DFT results

Compound; Symmetry; Case; Functional; Remark; Result
SiNH6F; R3m; pressure: 2 GPa; r2SCAN-L; -; calculated band gap 5.1 eV
Ca2FeCuO4; Cmmm; -; r²SCAN; -; net magnetic moment 0.4 μB per atom
Zn2TeSO8; P-4m2; -; PBEsol; doubtful; hole mass (harmonic mean over directions) 3.180 m_e
CoPtIr2Si5; P3m1; -; PBEsol; -; formation energy -0.5 eV per atom